At the HSE06 level, Ru replacing Pb (Ru<sub>Pb</sub>) in B1 PbSe (atoms exchanged with reservoirs of the pure elements) (remark: a hybrid suits this metal reservoir poorly; not checked against measurements) shows an energy of defect formation with the Fermi level at the gap centre of 2.04 eV, a ground-state defect charge for E<sub>F</sub> − E<sub>V</sub> = E<sub>g</sub>/2 of 1 e, an E<sub>f</sub>(q = +1, E<sub>F</sub> = E<sub>VBM</sub>) of 1.68 eV and an E<sub>f</sub>(q = 0, E<sub>F</sub> = E<sub>VBM</sub>) of 2.09 eV.
According to r2SCAN with HSE06 band edges, Ag replacing Te (Ag<sub>Te</sub>) in paratellurite (TeO<sub>2</sub>) (atoms exchanged with reservoirs of the pure elements) (remark: not checked against measurements) has an energy of defect formation with the Fermi level at the gap centre of 2.86 eV and a ground-state defect charge for E<sub>F</sub> − E<sub>V</sub> = E<sub>g</sub>/2 of -2 e.
At the rev-vdW-DF2 with HSE06 band edges level, Si replacing O (Si<sub>O</sub>) in bixbyite Sc<sub>2</sub>O<sub>3</sub> (atoms exchanged with reservoirs of the pure elements) (remark: an unsure finite-size correction; not checked against measurements) shows an energy of defect formation with the Fermi level at the gap centre of 7.04 eV and a ground-state defect charge for E<sub>F</sub> − E<sub>V</sub> = E<sub>g</sub>/2 of 4 e.
At the rev-vdW-DF2 with HSE06 band edges level, Fe replacing Ga (Fe<sub>Ga</sub>) in luzonite Ga<sub>3</sub>AlAs<sub>4</sub> in P-43m (ordered alloy, chemical potentials referenced to the elemental phases) (remark: not checked against measurements) shows an energy of defect formation with the Fermi level at the gap centre of 1.79 eV and a ground-state defect charge for E<sub>F</sub> − E<sub>V</sub> = E<sub>g</sub>/2 of -1 e.